Si2Ge2N4SO [No. 8], SL with (m, n) = (1, 1) / hybrid DFT (HSE06) / calculated energy gap: 4.8 eV
Ta2V [P4/mmm] / LDA (VWN) / density of states within about 0.4 eV of the Fermi energy: 1.512 states/eV per atom